{"compound": "AlGaS₃", "space_group": "Cc, monoclinic", "method": "DFT (PBEsol)", "S-wave velocity of the polycrystalline material [km s⁻¹]": 2.628, "elastic Debye temperature θ_D [K]": 301.3}
{"compound": "RuNi₄", "space_group": "Immm, orthorhombic", "method": "SevenNet-0 (machine-learned potential)", "volume per atom [Å3/atom]": 11.5}
{"compound": "TiPt₂SSe₅", "space_group": "P3m1, trigonal", "system": "neutral Se vacancy (V(Se)) (site 2 of 5), 36-atom supercell", "method": "r²SCAN+D3(BJ)", "avg. 1NN radial relaxation around the defect (+ outward, − inward) [Å]": 0.049, "maximum atomic displacement in the host lattice [Å]": 0.085}
{"compound": "Mn2GeO4", "space_group": "Pbam", "system": "(010) surface, 9.3 Å film", "method": "SevenNet-l3i5 (machine-learned potential)", "remark": "not the ground state", "E_surf [J m-2]": 0.95}
{"compound": "Cu2HgSiSe2Te2", "space_group": "Fmm2", "system": "In substituting for Hg, 1 in 4", "method": "DFT (PBEsol)", "N(E) within ~0.4 eV of E_F [states/eV per atom]": 0.109}
{"compound": "TiV₃In₂C₂", "space_group": "P3m1, trigonal", "system": "neutral vanadium vacancy (Vac(V)) (site 1 of 3), pure-element reservoirs, 32-atom supercell", "method": "DFT (r2SCAN)", "energy of formation [eV]": 3.04}
{"compound": "RbTlTaSBr5", "space_group": "Imm2", "method": "DD-r²SCANH", "computed VBM–CBM gap [eV]": 3.45}
{"compound": "YZrBi", "space_group": "P4/nmm", "method": "rev-vdW-DF2", "N(E) within ~0.2 eV of E_F [states/eV per atom]": 0.907}
{"compound": "Mn₃ReO₆(010)", "space_group": "P2₁/c, monoclinic", "system": "7.8 Å thick film", "method": "DFT (r2SCAN)", "remark": "not the ground state; doubtful", "N(E) within ~0.2 eV of E_F [states/eV per atom]": 0.194, "spin polarisation in the vicinity of the Fermi level [%]": -93.78}
{"compound": "HfNbN₂", "space_group": "Pbcm, orthorhombic", "method": "MACE-MPA-0 (machine-learned potential)", "ΔH_f [eV per atom]": -1.45}
{"compound": "SrRuAlO₆(112̄0)", "space_group": "P312, trigonal", "system": "5.0 Å thick film", "method": "DFT (PBEsol)", "highest spin magnetic moment among all atomic sites [Bohr magnetons]": 0.356}
{"compound": "Ti₄AuZn", "space_group": "P4/mmm, tetragonal", "system": "Zr-on-Ti substitution (Zr(Ti)) (next to 8 Ti and 4 Zn), 1/16 substitution", "method": "WC", "remark": "doubtful: it includes the strain energy of another functional's geometry", "energy of substitution [eV]": 0.10}